Simulation summary

ordered Sn0.125Si0.875 (space group No. 160) by PBEsol (remark: without LO-TO splitting) → highest optical phonon frequency at Γ 488 1/cm